First-principles data

* amorphous Ga-Zn-O with Ga:Zn = 2:1, Ga atom (bonded to 4 O; 3.94 Å from the defect) at interstitial H (charge +1; as a hydroxyl; nearest metals Ga at 2.3 Å, Zn at 2.5 Å, Zn at 2.5 Å, Ga at 2.9 Å and Ga at 3.1 Å): HSE06 on r2SCAN geometries (remark: such values missed their lab check; a learned potential made the glass) quadrupole coupling C_Q of ⁷¹Ga 11.5 MHz
* zinc-blende GaAs [F-43m], As self-interstitial, spin-polarized, total moment 0 μB at charge state +1 and 1 μB at charge state 0, not the lowest-energy structure but a metastable one at charge state 0: HISS (remark: this method missed its lab check) transition level above valence band (+1/0) 1.20 eV, transition level below conduction band (+1/0) 0.51 eV
* ZrSiO4 [I41/amd], Al on Si's site, charge 0, spin 1/2, about Cs symmetry, nucleus: Zr with 8 O at 2.10 to 2.36 Å, 2.36 Å from the atom with the most spin: r2SCAN on HSE06 geometries (remark: a lower, rearranged state exists; the isotropic part lacks core polarization; in a test radical the isotropic part was over 25% off the all-electron value) axial ⁹¹Zr hyperfine coupling b (A∥ = a + 2b) 0.42 MHz
* wet-etch step in which H3PO4 in water breaks the In-N bond of the InN cluster model In(OH)2(H2O)-NHIn(OH)2(H2O), 3 extra explicit H2O, [etchant] = 1 M, incoming ligand coordinates to the metal first: ωB97M-V/SMD//B3LYP-D4 (remark: this method missed its lab check; the metal has fewer neighbors than in many solids, so may react far more easily than its film; the metal may hold too few waters; ωB97M-V's barriers on metals are below measured ones; forms with a further bridge, which can be much lower, were left out) gas-phase electronic part of the Gibbs energy barrier at 25 °C 57.9 kJ/mol, continuum solvation part of the Gibbs energy barrier at 25 °C 18.4 kJ/mol, zero-point part of the Gibbs energy barrier at 25 °C -1.9 kJ/mol, thermal enthalpy part of the Gibbs energy barrier at 25 °C -2.0 kJ/mol, entropic (-TΔS) part of the Gibbs energy barrier at 25 °C 4.2 kJ/mol
* bare α-Al2O3(0001), Br atom (bonded to Ti, and to Al of the surface; Br-Ti 2.63 Å, Br-surface Al 2.41 Å) of intact adsorbed TiBr4, coverage 0.73 per nm²: HSE06 ΔSCF on r2SCAN+rVV10 geometries (remark: not checked against measurements; partly dissociated, with a bond stretched by over 18%) core-level Br 3d5/2 binding-energy shift (relative to Br bonded to Ti in gaseous TiBr4) -1.11 eV
* layered hexagonal (held flat) Al0.75Sc0.25N with Mg on 4.17% of the cation sites and Si on 4.17% of the cation sites, stress-free, one quasi-random Al32Sc12Si2Mg2N48 cell: r2SCAN+rVV10 mean Bader charge of Al 2.52 e, mean Bader charge of Si 3.13 e, mean Bader charge of Sc 1.88 e, mean Bader charge of Mg 1.70 e, mean Bader charge of N -2.35 e
* 4H-SiC [P6_3mc], Pd-on-Si substitution, 4H polytype, charge +1, spin 1/2, on the hexagonal site of Si, about C3v symmetry, nucleus: Si with 4 C at 1.86 to 1.88 Å, 1.86 Å from the atom with the most spin, mean of 3 alike: DFT-HSE06 (remark: the isotropic part lacks core polarization) principal ²⁹Si hyperfine value (smallest in size) 18.2 MHz, principal ²⁹Si hyperfine value (middle in size) 18.5 MHz, principal ²⁹Si hyperfine value (largest in size) 18.8 MHz
* ZnS(110) (B3 structure) with a partially dissociated H2S layer (1:1 with surface Zn, one-third present as SH + H), band of the S-H stretch of weakly hydrogen-bonded SH2 bonded to Zn (the 3rd highest in wavenumber of 4 such; one mode per cell), 1.2 nm² per periodic cell: r2SCAN+rVV10 mean length of the stretching bonds 1.368 Å, Cartesian force constant between the bond's two atoms (along the bond) 20.2 eV/Å², hydrogen-bond length from H to S 2.37 Å
* MgZn3Se4 [P-43m], interstitial W, an ordered alloy, with the pure elements as reservoirs: DFT-HSE06 (remark: a lower state may be missing; a hybrid suits this metal reservoir poorly; not checked against measurements) formation energy with Fermi level in mid gap 4.93 eV, most stable charge with Fermi level in mid gap 2 e, formation energy with Fermi level at valence band top (charge +3) 1.35 eV, formation energy with Fermi level at valence band top (charge +2) 2.29 eV, formation energy with Fermi level at valence band top (charge +1) 4.01 eV, formation energy with Fermi level at valence band top (charge 0) 6.42 eV
* amorphous Ga-Zn-O with Ga:Zn = 1:5, O atom (bonded to 3 Zn; 3.72 Å from the defect) at interstitial H (charge -1; as H on metal; nearest metals Zn at 1.6 Å, Zn at 1.8 Å, Zn at 3.1 Å, Zn at 3.2 Å and Ga at 3.3 Å): HSE06 on r2SCAN geometries (remark: such values missed their lab check; a learned potential made the glass; usually not the lowest form at this charge) quadrupole coupling C_Q of ¹⁷O 4.89 MHz
* ferroelectric orthorhombic HfO2, In-on-Hf substitution, charge +1, spin 1, about C1 symmetry, nucleus: O with 3 Hf at 2.04 to 2.25 Å, 2.42 Å from the atom with the most spin: PBEsol on HSE06 geometries (remark: a lower, rearranged state exists; the electron may be partly the host's own) isotropic ¹⁷O hyperfine coupling a -9.24 MHz, axial ¹⁷O hyperfine coupling b (A∥ = a + 2b) -17.8 MHz, quadrupole coupling eQVzz/h of ¹⁷O -3.46 MHz, net spin on the atom (in its Voronoi cell) 0.237 electrons
* rutile TiO2 with 1 W for Ti and 2 N for O in 16 formula units, lowest arrangement found, stress-free, space group Fmm2, the ideal rutile cell's axes a ≤ b, single domain at 0 K and fixed strain: DFT (LDA) (remark: the same calculation in r2SCAN+rVV10 missed its lab check; the cell is polar, so this may be a frozen ferroelectric's response; undoped rutile TiO2 comes out much too soft) permittivity between fields of ±1 MV/cm (along b) 177, polarization induced by 1 MV/cm (along b) 15.54 μC/cm², energy density stored at 1 MV/cm (along b) 6.89 J/cm³
* Pt interstitial in a-Ti35Al15N50, relaxed from the largest voids, site-averaged: DFT-r2SCAN (remark: a learned potential made the glass) Bader charge of Pt (at rest) -1.71 e, Bader volume of Pt (at rest) 28.3 Å³, magnetic moment of Pt (at rest) 0 μB, distance from Pt to its nearest atom (at rest) 2.36 Å
* β-PbF2(111) slab, reaction Pb* + F* + SiCl4(g) → PbCl* + SiFCl3(g) at a top Pb atom (originally bonded to 7 F), 1.35 nm² slab cell: ωB97M-V//r2SCAN+rVV10 (remark: not checked against measurements; may include a rearrangement of the surface) reaction energy of the ligand's uptake -0.94 eV
* Sb on Hf's site in free-standing monolayer 1T-HfS2: r2SCAN+rVV10 (remark: not checked against measurements) formation energy when neutral (from solid Sb and hcp Hf) 5.23 eV
* ordered Hf0.5Zr0.5O2 [P2_1], K-on-Zr substitution, ordered alloy, at the chemical-potential limit that minimizes the defect formation energy, μ_K = -2.19 eV and μ_Zr = -9.04 eV referenced to the elements: r2SCAN with HSE06 band edges (remark: not checked against measurements) formation energy with Fermi level at valence band top (charge +1) 5.05 eV, formation energy with Fermi level at valence band top (charge 0) 6.96 eV, formation energy with Fermi level at valence band top (charge -1) 7.20 eV, formation energy with Fermi level at valence band top (charge -3) 9.90 eV, formation energy with Fermi level in mid gap 1.34 eV
* (Ge,Ce)-codoped Hf0.5Zr0.5O2 in the non-polar Pbcn phase, with Ge on 3.12% and Ce on 3.12% of cation sites, cell and ions relaxed to zero stress, single Hf15Zr15GeCeO64 SQS cell: DFT-r2SCAN (remark: not checked against measurements) shortest edge of the pseudocubic cell 4.952 Å, middle edge of the pseudocubic cell 5.219 Å, longest edge of the pseudocubic cell 5.711 Å
* W [Im-3m], randomly placed In atoms on W sites, 3.0 defects per 100 lattice sites: DFT-PBEsol density 19.3 g/cm³, volume change from the perfect crystal with as many sites (uncertain by 0.5 points or more) 0.7 %
* OH- and H-covered (10-10) face of GaN (one OH on each topmost gallium, one H on each topmost nitrogen), etch step *Ga + *NH2 + HBr(g) → *Ga-Br + NH3(g) (HBr turning NH2 into NH3; once the site has reacted with 1 HBr), A_cell = 0.99 nm²: RPBE//r2SCAN+rVV10 (remark: not checked against measurements; other bonds change too) reaction energy (from the separated reactants to the separated products) 0.00 eV, reaction energy (from the separated reactants to the separated products, at the best site found) 0.21 eV
* Pt diffusion along the coincidence interface of Cu(111) with bcc Ta(110), matched at 14:10 surface cells, rotated by 10.2°, Ta strained by 3.1% and -2.7%: DFT-PBEsol (remark: the same calculation in r2SCAN missed its lab check; an idealized interface) energy of the substitutional Pt above the most stable state of Pt there 0.00 eV, energy of the pair of substitutional Pt and a vacancy on Cu sites above the most stable state of Pt there 0.58 eV
* Pca2₁ ZrO2 with 6.25% Sr on cation sites, compensated by vacancies on 3.12% of O sites, (111) film, equibiaxial strain 0%, one SQS realization, cell contents Zr30Sr2O62: r2SCAN+rVV10 mean bond length of Sr 2.455 Å
* CH2C(C)CH2 on the (001) face of Al/Cu-terminated η2-CuAl in the b < c < a setting: rev-vdW-DF2 (remark: this method missed its lab check) formation energy (against CH4(g) and H2(g)) 4.24 eV
* regular Si-Si bond adjacent to the SiO2-on-relaxed-Si0.75Ge0.25(001) interface, 1.3 Å into the Si0.75Ge0.25 from interface 2, at a site bonded to 2 O + 2 Si, Fermi level at the VBM of Si0.75Ge0.25: HISS (remark: one site in one model; not checked against measurements) formation energy from the neutral site as built (charge 0) 0.00 eV
* a-InGaZnO (In:Ga:Zn = 1:1:2), O atom (bonded to 2 Ga and 1 Zn; 2.74 Å from the defect) at interstitial H (charge +1; as a hydroxyl; nearest metals Zn at 2.4 Å, Zn at 2.6 Å, Ga at 2.6 Å, In at 2.8 Å and Ga at 2.8 Å): DFT-r2SCAN (remark: not checked against measurements; a learned potential made the glass; without the cell's charged background, about 0.2 eV higher per unit of positive charge; with the core hole its sign may differ) initial-state O 1s binding-energy shift (relative to its element's mean in the defect-free film) 0.32 eV, initial-state O 1s binding-energy shift (relative to the same atom without the defect) 0.27 eV
* gaseous SiHFCl, name: chlorofluorosilyl radical: G0W0@ωB97X-D3(BJ)//ωB97X-D3(BJ) (remark: not checked against measurements) binding energy of occupied level 1 (counted from the highest, with levels of like energy grouped) 9.5 eV, binding energy of occupied level 2 (counted from the highest, with levels of like energy grouped) 12.7 eV, binding energy of occupied level 3 (counted from the highest, with levels of like energy grouped) 13.0 eV, binding energy of occupied level 4 (counted from the highest, with levels of like energy grouped) 13.6 eV, binding energy of occupied level 5 (counted from the highest, with levels of like energy grouped) 14.0 eV, binding energy of occupied level 6 (counted from the highest, with levels of like energy grouped) 15.9 eV
* α-cristobalite SiO2(101) with 4.9 NH2 per nm², etch step (*O)3Si(NH2) + HF(g) + HF(g) → (*O)2SiF(NH2) + *OH + HF(g) (HF breaking the Si-O back bond, with a second HF as the proton's relay), 1.63 nm² cell: r2SCAN+rVV10 (remark: this method missed its lab check on barriers; a higher saddle may lie on the way; the surface is metastable, as it has a lower form) activation barrier (from the adsorbed state) 1.49 eV, transition-state energy (relative to the separated reactants) -0.04 eV, reverse barrier (from the adsorbed products) 0.27 eV
* Si0.5Ge0.5(100)-(2×1), with one Cl on each dimer atom, reacted SiH3(NiPr2) (split into C6H16ClNSi (with Cl from the slab, with no bond to the surface) and H (on Ge)), coverage 0.82 per nm²: r2SCAN on r2SCAN+rVV10 geometries (remark: one random arrangement of the alloy; other products may be lower) shift of the vacuum level by the adsorbate (relative to the adsorbate-free surface) -0.52 eV
* rearranged form of amorphous Si3N4 with NH2 and NH, one impact of a neutral 25 eV O atom, incident along the normal, on a line that passes 1.12 Å from N 4.2 Å below the top and 0.41 Å from Si 5.2 Å below the top, slab at 0 K: r2SCAN molecular dynamics (remark: one trajectory, not a mean; a learned potential made the glass) greatest recoil energy of any of the slab's H atoms 1.17 eV
* reaction Ru(acac)2(CO)2* → Ru(CH3C(O)CC(CH3)O)(acac)(CO)2* + H* on Al-terminated RuAl(100) precovered with 22.3 Ru per nm², 1.61 nm² cell, acac: acetylacetonate: optB88-vdW//rev-vdW-DF2 (remark: the same calculation in rev-vdW-DF2 missed its lab check on clean surfaces' barriers; the program warned about an electronic state; the search may have missed a lower arrangement of the layer; the clean surface was searched harder than the layer; it binds differently on the clean surface) energy of the transition state less that on the clean surface, both relative to the gas -0.93 eV
* diamond-cubic Ge [Fd-3m], C on Ge's site next to In on Ge's site, at the measured lattice, charge -1, C3v symmetry, local vibrational mode: the 2nd highest of 2, mainly a stretch of In-C: DFT-r2SCAN harmonic wavenumber 512 cm-1, harmonic wavenumber (64-site cell, one k-point) 513 cm-1, harmonic wavenumber (¹³C in place of ¹²C at the defect's C) 492 cm-1
* amorphous Ga-Zn-O with Ga:Zn = 1:1, Zn atom (bonded to 4 O; 2.43 Å from the defect) at an O vacancy holding one H (charge +1; as H on metal; the missing O was bonded to 1 Ga and 3 Zn; nearest metals Zn at 1.9 Å, Zn at 1.9 Å, Ga at 2.0 Å, Zn at 2.4 Å and Zn at 3.7 Å): HSE06 on r2SCAN geometries (remark: such values missed their lab check; a learned potential made the glass) quadrupole coupling C_Q of ⁶⁷Zn 43.1 MHz
* pre-reactive complex for gas-phase ligand exchange between AlH(C2H5)(CH3) and Zn(C2H5)2 to form AlH(C2H5)2 and Zn(C2H5)(CH3), in the singlet electronic state: ωB97X-D3(BJ) entropy at 298 K and 1 bar relative to the separated reactants -196.0 J/(mol K), Al-Zn distance (additional bond between the two reactants) 2.52 Å, Al-Zn Mayer bond order (additional bond between the two reactants) 0.20, H-Zn distance (additional bond between the two reactants) 1.67 Å, H-Zn Mayer bond order (additional bond between the two reactants) 0.64, total Hirshfeld charge on the first reactant's atoms -0.12 e